Within r2SCAN, a Vac_Co (q = 0) center in tetragonal Al6Ni3Co2Rh (#123) (48-atom supercell) is found to have a mean radial shift ⟨Δr⟩ of the defect's first neighbours (negative if inward) of -0.039 Å and a maximum host-atom displacement Δr_max of 0.056 Å.
A Hg_Zn center (site 4 of 7) in monoclinic Zn7MgS5Te3 (#8) (1/14 substitution) was studied in PBEsol+D3(BJ) (remark: doubtful: it includes the strain energy of another functional's geometry), where its energy of substitution equals 1.15 eV.